(100) half-Heusler MgAuSn surface by r2SCAN → work function Φ 4.28 eV
(105) TiNi2Si2 surface in I4/mmm by r2SCAN → work function Φ 4.29 eV
Ca5LuGe3 in Imm2, (010) surface by PBEsol → work function Φ 2.74 eV
(10-17) Zr2Fe3Pd surface in R-3m by r2SCAN → work function Φ 3.74 eV
(20-1) Mg3Pt3Au2B surface in C2/m by r2SCAN → work function Φ 4.31 eV
(213) LiTa3Os4 surface in I41/amd by r2SCAN → work function Φ 4.09 eV
TlBi2 in P6/mmm, (11-22) surface by r²SCAN+rVV10 → work function Φ 3.80 eV
(111) Mn2C surface in Pnnm by r2SCAN → work function Φ 4.31 eV
Pt7Al in P4/mbm, (103) surface by r2SCAN → work function Φ 5.40 eV
(0001) GaTiTe3Cl surface in P-3m1 by r²SCAN+D4 → work function Φ 6.80 eV
(111) WAlB MAB phase surface by r2SCAN → work function Φ 4.41 eV
Pt3Te8 in R-3, (10-11) surface by r²SCAN+rVV10 → work function Φ 4.71 eV
(100) A15 Nb3Ge surface in Pm-3n by r²SCAN+rVV10 → work function Φ 3.83 eV
(112) Ti2TcPd5 surface in Pmmm by r2SCAN → work function Φ 4.74 eV
(10-11) Nb2O3 surface in R-3c by r2SCAN → work function Φ 3.34 eV
W4CoB4 in C2/m, (112) surface, no spin by r2SCAN → work function Φ 4.90 eV